beta-Ga$_2$O$_3$, Li incorporated on the Ga sublattice complexed with In incorporated on the Ga sublattice, charge -1, spin 1/2, on the Ga site with 4 O at a mean 1.84 Å and the Ga site with 6 O at a mean 2.00 Å, about C1 symmetry, nucleus: Ga with 4 O at 1.78 to 1.88 Å, 3.23 Å from the atom with the most spin by DD-PBE0 on HSE06 geometries (remark: the sign means little, as η is near 1) → ⁶⁹Ga nuclear quadrupole coupling eQV_zz/h 23.7 MHz
wurtzite GaN, Mg incorporated on the Ga sublattice complexed with Li incorporated on the Ga sublattice, charge -1, spin 1, about Cs symmetry, nucleus: Ga with 4 N at 1.90 to 1.96 Å, 3.93 Å from the atom with the most spin, mean of 2 alike by PBEsol on HSE06 geometries → ⁶⁹Ga nuclear quadrupole coupling eQV_zz/h 15.5 MHz, Voronoi atomic spin population ρ -0.002 electrons